First-principles data

FeB (iron monoboride), (010)-cut slab, ~7 Å thick
functional: PBE
remark: doubtful
spin polarization around the Fermi energy: -52.01 %

O8 Ti3 V1 (space group Cmmm, orthorhombic)
functional: r2SCAN
remark: doubtful: the average over energy may be far from the value at the Fermi level itself, and can even change the other way
spin polarization around the Fermi energy: 94.12 %

rutile chromium(IV) oxide, In substituting for Cr, sublattice concentration 1/8
functional: PBEsol
remark: doubtful: the average over energy may be far from the value at the Fermi level itself, and can even change the other way
spin polarization around the Fermi energy: 96.18 %

S2 Se2 Sn1 V1 (space group Pm, monoclinic), two-dimensional crystal, layer count 2
functional: PBE+D3(BJ)
remark: doubtful: differences from other cells or methods may come from unequal k-meshes, smearings or other settings
spin polarization around the Fermi energy: 51.12 %
largest on-site spin moment: 0.929 μB

B2 HfCo (space group Pm-3m, cubic), (110) surface plane, t_film = 11.2 Å
functional: PW91
remark: doubtful
spin polarization around the Fermi energy: 13.82 %

Fe1 Ni3, (111)-cut slab, roughly 8 Å in thickness, outermost Ni sites occupied by Co
functional: PBEsol
remark: doubtful
spin polarization around the Fermi energy: -68.89 %

CoFe, (110) film, about 10 Å thick
functional: r2SCAN
remark: doubtful
spin polarization around the Fermi energy: -34.96 %

O3-NaTiO2 (space group R-3m, rhombohedral), Zr substituting for Ti, sublattice concentration 1/7
functional: LAK
remark: doubtful
spin polarization around the Fermi energy: -30.28 %
total magnetization of the cell: 5 μB
largest on-site spin moment: 0.726 μB

MnTe2 (space group Fd-3m), (001) surface, 5.5 Å film
functional: PBE
spin polarization around the Fermi energy: 73.55 %
largest on-site spin moment: 3.246 μB

Al6 Cu1 Rh1 (space group P4/mmm, tetragonal), Fe substituting for Al (next to 9 Al and 4 Rh), sublattice concentration 1/24
functional: r2SCAN
spin polarization around the Fermi energy: -1.92 %
total magnetization of the cell: 3.092 μB
largest on-site spin moment: 2.886 μB

LiLaVO4 (space group P4/nmm), (100) surface, 5.7 Å film
functional: PBE
remark: doubtful: differences from other cells or methods may come from unequal k-meshes, smearings or other settings
spin polarization around the Fermi energy: 64.97 %

Au1 Co1 Cu1 In1 (space group F-43m, cubic)
functional: PW91
remark: doubtful
spin polarization around the Fermi energy: -28.51 %
largest on-site spin moment: 0.581 μB